C15 Mg2Ce by MACE-MPA-0 (machine-learned potential) → cell volume per atom 27.3 Å3/atom
trigonal Ti3WSe5Te3 (space group P3m1, no. 156), P = 1 GPa by rVV10 → cell volume per atom 23.7 Å3/atom
hexagonal V3Ta2Si (space group P63/mmc, no. 194), ε_biax = +4.5% in the (0001) plane by r²SCAN → cell volume per atom 15.3 Å3/atom
hexagonal Na6GeSe (space group P-6m2, no. 187) by GGA-PBEsol → cell volume per atom 26.5 Å3/atom
orthorhombic SnZnMgO4 (space group Imma, no. 74), P = 3 GPa by HSE06@PBE → calculated Eg (direct) 3.429 eV
orthorhombic ordered Sn0.25Si0.75O2 (space group Immm, no. 71) by GGA-PBE → cell volume per atom 9.2 Å3/atom
rhombohedral NbAgS3 (space group R3c, no. 161) by MACE-MPA-0 (machine-learned potential) → cell volume per atom 20.8 Å3/atom
trigonal ordered Cd0.5Hg0.5Se (space group P3m1, no. 156) by PET-OMAD-S (machine-learned potential) → wavenumber of the lowest-lying optical phonon at the Brillouin zone centre (negative if imaginary) 23.76 cm^-1
hexagonal Co6HfGe6 (space group P6/mmm, no. 191) by GGA-PBE → density of states within about 0.4 eV of the Fermi energy 0.682 states/eV per atom
BiSbS3, sheet by GGA-PBEsol (remark: doubtful) → ionisation energy 6.03 eV
HfN (space group P63/mmc) by optB86b-vdW → density of states within about 0.2 eV of the Fermi energy 0.383 states/eV per atom, Fermi-surface average of vF 4.914 10⁵ m/s
WTaS2Se2, freestanding sheet by rSCAN → density of states within about 0.2 eV of the Fermi energy 0.513 states/eV per atom